* Ba1 S2 Se1 (P-42_1m): r2SCAN+rVV10 and r2SCAN effective LO phonon energy ħω_LO 22 meV